Calculated properties

Ga2NP [P3m1, trigonal], under biaxial strain of +2% in the (0001) plane, other dimensions fixed by SCAN → density of states within about 0.2 eV of the Fermi level 0.068 states/eV per atom
Fe3PtNi3 [R3m, rhombohedral], +1.2% (0001) biaxial strain by LDA → density of states within about 0.2 eV of the Fermi level 1.039 states/eV per atom, spin polarisation near the Fermi level -65.76 %, largest spin moment on one atom 2.748 μB
HfTa2NbC4 [Cmmm, orthorhombic], ε_[100] = -1.5%, uniaxial by LDA → density of states within about 0.2 eV of the Fermi level 0.321 states/eV per atom
LaCoAl2 [Cmmm], +3% biaxial strain in the (001) plane by GGA-PBE → density of states within about 0.2 eV of the Fermi level 0.884 states/eV per atom, energy relative to the unstrained cell 8.340 meV/atom, mean in-plane stress, positive in tension 2.132 GPa
ZrNbC2 [R-3m, rhombohedral] by optB86b-vdW → density of states within about 0.2 eV of the Fermi level 0.332 states/eV per atom, mean Fermi velocity 6.031 10⁵ m/s
TiTaMo6 [P4/mmm, tetragonal], at 3 GPa by LDA → density of states within about 0.2 eV of the Fermi level 0.578 states/eV per atom
corundum-type Ti2O3, [0001] axis strained by +1.5%, remaining dimensions unchanged by GGA-PBE (remark: doubtful) → density of states within about 0.2 eV of the Fermi level 0.467 states/eV per atom
InGaPSb [P3m1, trigonal], +4.5% shear deformation between [1-100] and [11-20] by r²SCAN+D4 → density of states within about 0.2 eV of the Fermi level 0.136 states/eV per atom